Simulation summary

We ran DFT (r2SCAN) on G-phase Mg6Ni16Si7 and found that its average vacancy-set energy is 1.40 eV.
We ran r2SCAN+U on La3VO6 (space group Cmc21) and found that its average volume per atom is 16.0 Å^3/atom.
We ran DFT (r2SCAN) on Au in dilute solid solution in CoNiSi4 (space group R-3m) and found that its ΔH_sol(Au) is 1.14 eV, its solution energy of Au referenced to its chemical potential at saturation is 1.16 eV and its volume change per Au solute atom is 11.6 Å³.
When MnFeB (space group C2/m) is calculated with DFT (r2SCAN), the net magnetization is 0.00 μ_B/atom.